Calculated properties

HSE06 hybrid DFT gives Ti on Hf's site next to Zr on Hf's site in monoclinic HfO2 in P21/c (charge -1, spin 1/2, about C1 symmetry, nucleus: O with 2 Hf at 2.00 to 2.09 Å and 1 Ti at 2.05 Å, 2.05 Å from the atom with the most spin) an atomic p spin population ρ_p (PAW sphere) of 0.001 electrons.